[MACE-MPA-0+D3(BJ) (machine-learned potential)] MgInAlO4(11-20) surface [R3m], 8.2 Å film: surface energy = 1.42 J/m²
[r2SCAN+D3(BJ)] tetragonal lanthanum dicarbide(001) surface [I4/mmm], 13.1 Å film (remark: doubtful: it includes the strain energy of another functional's geometry): surface energy = 1.04 J/m²
[r2SCAN meta-GGA] B2 cesium chloride(110) surface, 11.5 Å film (remark: doubtful: it includes the strain energy of another functional's geometry): surface energy = 0.18 J/m²
[rSCAN] Al [Fm-3m], (111) surface, 13.8 Å film: surface energy = 0.89 J/m² [lab value: Al (Fm-3m): mean surface energy 1.14 J/m² (at 23-32% of melting temperature, possibly oxidized surface, void annealing)]
[GGA-PBEsol] chalcopyrite magnesium germanium phosphide(110) surface, 6.2 Å film (remark: doubtful: it includes the strain energy of another functional's geometry): surface energy = 0.84 J/m²
[optB86b-vdW] ZrTiN2(010) surface [Pmmn], 8.9 Å film (remark: doubtful: it includes the strain energy of another functional's geometry): surface energy = 1.70 J/m²
[PET-MAD-S 1.6 (machine-learned potential)] LiAg2Cd [P4/mmm], (110) surface, 9.1 Å film: surface energy = 0.73 J/m²
[r2SCAN meta-GGA] Al5P3As2(11-20) surface [R3m], 5.9 Å film (remark: doubtful: it includes the strain energy of another functional's geometry): surface energy = 1.02 J/m²
[MACE-MPA-0 (machine-learned potential)] Cd4HgTe5(11-20) surface [R3m], 4.6 Å film: surface energy = 0.13 J/m²
[GGA-PBE] YTe [P63/mmc], (11-20) surface, 6.4 Å film: surface energy = 0.73 J/m²
[GGA-PBE] CrSi (chromium monosilicide) [P213], (001) facet, 11.4 Å film (remark: doubtful: it includes the strain energy of another functional's geometry): surface energy = 2.34 J/m²
[PET-OMat-S (machine-learned potential)] Pb5Se3Te2(100) surface [C2/m], 19.1 Å film: surface energy = 0.29 J/m²
[MACE-MPA-0 (machine-learned potential)] CrNbO4 (chromium niobate) [I41md], (110) facet, 7.0 Å film: surface energy = 1.09 J/m²
[GGA-PBEsol] RuCuAl4(11-20) surface [R-3m], 8.2 Å film: surface energy = 1.51 J/m²
[PET-OMat-S (machine-learned potential)] SrSnS2 [P21/c], (010) surface, 11.7 Å film: surface energy = 0.21 J/m²
[r2SCAN meta-GGA] AlB2-type zirconium diboride(11-20) surface, 9.4 Å film (remark: doubtful: it includes the strain energy of another functional's geometry): surface energy = 3.55 J/m²
[MACE-MPA-0 (machine-learned potential)] Co2NiSi6(10-10) surface [P-3m1], 13.1 Å film: surface energy = 1.64 J/m²
[DFT-LDA] Ta3CN2(010) surface [Amm2], 13.7 Å film (remark: doubtful: it includes the strain energy of another functional's geometry): surface energy = 3.80 J/m²
[GGA-PBEsol] wurtzite aluminum phosphide(10-10) surface, 16.7 Å film: surface energy = 0.88 J/m²
[PET-MAD-S 1.6 (machine-learned potential)] ilmenite-type magnesium metagermanate(0001) surface [R-3], 13.9 Å film: surface energy = 1.13 J/m²
[GGA-PBE] SrIn2SbP [P63mc], (11-20) surface, 8.8 Å film: surface energy = 0.52 J/m²
[EAM (force field)] Al2Cu(001) surface [Immm], 4.1 Å film: surface energy = 1.16 J/m²
[PET-OMat-S (machine-learned potential)] baddeleyite (zirconia), (001) facet, 5.2 Å film: surface energy = 1.07 J/m² [lab value: ZrO2 (monoclinic, P21/c): mean surface energy 1.9 J/m² (surface enthalpy, derived from calorimetric data)]
[PET-OMAD-S (machine-learned potential)] La3Y [P63/mmc], (0001) surface, 9.0 Å film: surface energy = 0.53 J/m²
[MACE-MPA-0 (machine-learned potential)] RhNiAl2(110) surface [P4/mmm], 6.2 Å film: surface energy = 1.63 J/m²
[optB88-vdW] rock-salt niobium carbide(001) surface [Fm-3m], 4.4 Å film (remark: doubtful: it includes the strain energy of another functional's geometry): surface energy = 1.81 J/m² [lab value: NbC (Fm-3m): mean surface energy 2.35 J/m²]
[DFT-LDA] InGaAlAs3 [P3m1], (11-20) surface, 6.2 Å film (remark: doubtful: it includes the strain energy of another functional's geometry): surface energy = 0.81 J/m²
[optB88-vdW] HfTiSi4(110) surface [F222], 4.2 Å film (remark: doubtful: it includes the strain energy of another functional's geometry): surface energy = 1.99 J/m²
[MACE-MPA-0 (machine-learned potential)] ZrTiNbN3(010) surface [Imm2], 4.4 Å film: surface energy = 1.40 J/m²
[GGA-PBEsol] B2 SiRu(110) surface, 8.2 Å film: surface energy = 1.95 J/m²
[RPBE] ZrNiGe2 [Pmn21], (100) surface, 3.9 Å film (remark: doubtful: it includes the strain energy of another functional's geometry): surface energy = 0.91 J/m²
[GGA-PBE] L21 ScCu2In(110) surface, 4.5 Å film (remark: doubtful: it includes the strain energy of another functional's geometry): surface energy = 1.23 J/m²